HISS run on threefold-coordinated C atom (Si_3≡C•) near the interface of SiO₂ on polar 4H-SiC faces, 0.8 Å into the 4H-SiC from interface 2, the C face, (000-1), of 4H-SiC against SiO2, total charge 0, reaction: C-F → bare C + F in a nearby bond (remark: one path at one site in one model; the products have a lower arrangement; a lower spin state wasn't relaxed; not checked against measurements) finished: barrier height for the reverse reaction = 0.26 eV
r2SCAN meta-GGA run on N5 Ta4 [I4/m, #87], nickel hopping between interstitial positions finished: QTAIM (Bader) net atomic charge of Ni at the saddle point = 0.19 e, magnetic moment of Ni at the transition state = 0 μB, transition-state relaxation volume = 15.4 Å3, minimum Ni-N distance at the transition state = 1.77 Å